DFT results

r2SCAN+rVV10 predicts that C13H11ClN2O2 [P-1] has an electron band mass of 12.00 m0.
DFT-HSE06 gives C11H10Br2O2 [P-1] a theoretical band-gap energy of 4.93 eV.
DFT-r2SCAN gives AgSO3 [P2_1/c] a cell volume per atom of 15.2 Å3/atom.
DFT-r2SCAN gives MgNi4Ga3 [R-3m] a shortest Ni–Ga distance of 2.38 Å and a shortest Mg–Ni distance of 2.56 Å.
DFT-r2SCAN gives Ir2Pt [P-3m1] (remark: metallic, and in good metals electrons carry most of the heat) an electronic thermal conductivity κe at 300 K estimated using the Wiedemann-Franz law of 92 W/m-K, a ratio of bulk modulus to shear modulus of 2.05, a compressional wave velocity of 5.02 km/s, a transverse elastic wave velocity vt of 2.73 km/s, an average sound velocity of 3.04 km/s, a TD of 371 K and a minimum lattice contribution to the thermal conductivity of 0.98 W/m-K.
DFT-r2SCAN gives WAl4 [Cm] an elastic stiffness C44 of 69.6 GPa, an elastic stiffness C55 of 80.7 GPa, an elastic stiffness C66 of 79.7 GPa, an elastic stiffness C15 of 17.8 GPa, an elastic stiffness C25 of -2.1 GPa and an elastic stiffness C35 of 13.9 GPa.
r2SCAN+rVV10 shifted to the HSE06 gap predicts that C14H20N2S2 [P2_1/c] has a refractive index in the long-wavelength limit of 1.81, an electronic dielectric constant of 3.28, a real refractive index (589 nm) of 1.89, an optical birefringence (λ → ∞) of 0.195, a birefringence (λ = 589 nm) of 0.228 and an Abbe number of 11.
DFT-r2SCAN gives K2LaAcO4 [P2/m] a ratio of bulk modulus to shear modulus of 1.87, a compressional wave velocity of 4.57 km/s, a transverse elastic wave velocity vt of 2.55 km/s, an average sound velocity of 2.84 km/s, a TD of 315 K and a minimum lattice contribution to the thermal conductivity of 0.75 W/m-K.